Calculated properties

With DFT-r2SCAN, we obtain for the Rh-In-Sn compound RhInSn (space group #46) (remark: doubtful) a mixing enthalpy with respect to I4/mcm RhSn2 and I4/mcm RhIn2 of 4.853 meV atom⁻¹.